When gaseous GeF4(py) (name: tetrafluoro(pyridine)germanium) is calculated with G0W0@ωB97X-D3(BJ)//ωB97X-D3(BJ) (remark: not checked against measurements), the binding energy of the occupied level numbered 26 from the HOMO, degenerate sets counted once is 36.7 eV.